Computed values

Q: What does hybrid DFT (HSE06) give for trigonal CdHg3Zn4S8 (space group P3m1, #156)?
A: The calculated widest gap near the Fermi level is 1.297 eV and the calculated gap between filled and empty levels is 1.297 eV.

Task: estimate the B1WC result for orthorhombic Sc3GaO6 (space group Cmc21, #36).
Answer: calculated widest gap near the Fermi level 5.581 eV and calculated gap between filled and empty levels 5.581 eV

Task: estimate the evGW0@r2SCAN result for monoclinic SbAs3Te6 (space group P21/m, #11).
Answer: calculated widest gap near the Fermi level 0.698 eV and calculated gap between filled and empty levels 0.698 eV

Q: What does BEEF-vdW give for a neutral vacant F site (site 1 of 6) in a sheet of ZnBi2F12 (simulation box of 30 atoms) (remark: doubtful: the moment doesn't fit the electron count, so bands are partly filled on this k-mesh)?
A: The calculated widest gap near the Fermi level is 3.945 eV and the calculated gap between filled and empty levels is 0.000 eV.